Q: What does DFT-r2SCAN give for Ru4GeSi3 in R3 (+1.2% uniaxial strain along [0001])?
A: The mean transverse strain is -0.268 %.

Task: estimate the DFT-PBEsol result for Mg4GeBr4 in P-43m.
Answer: density 3.112 g/cm³, mean distance to the nearest neighbour 2.733 Å, lattice constant a 6.392 Å and mean distance from the Mg site to its 5 nearest neighbours 2.790 Å

Task: estimate the DFT-PBEsol result for In2GaAlS5O in Cm.
Answer: volume 18.9 Å³/atom

Task: estimate the DFT-PBEsol result for GeSi6C in Pm (+3% biaxial strain in the (010) plane, other dimensions held).
Answer: mean distance to the nearest neighbour 2.188 Å, shortest distance from C to its first shell of neighbours 2.030 Å and longest distance from C to its first shell of neighbours 2.150 Å

Task: estimate the GFN1-xTB (tight binding) result for W3MoSe8 in Pmm2 (+3% uniaxial strain along [010]) (remark: doubtful).
Answer: hole mass (harmonic mean over directions) 1.203 m_e

Task: estimate the SevenNet-0+D3(BJ) (machine-learned potential) result for Hf5SiN8 in F-43m.
Answer: energy of formation -1.66 eV/atom

Task: estimate the DFT-PBEsol result for Al2TaNbO8 in P2.
Answer: volume 10.0 Å³/atom

Q: What does DFT-PBE give for PbMgCdSn2S5 in I4mm?
A: The density of states at the Fermi level is 0.012 states/eV per atom.

Q: What does WC give for CuInSn2 in P-3m1?
A: The volume is 23.5 Å³/atom.

Task: estimate the PET-MAD-S 1.6 (machine-learned potential) result for InZnBiS4 in I-4 (at 0.5 GPa).
Answer: volume 26.0 Å³/atom

Q: What does DFT-PBE give for a 2D form of tungsten disulphide (-1.5% biaxial strain in its plane)?
A: The energy relative to the unstrained cell is 7.835 meV/atom and the mean in-plane stress, positive in tension is -2.954 N/m.

Q: What does DFT-PBE give for SnGe2Si2 in R3m (at 1 GPa)?
A: The change in volume is -1.582 %.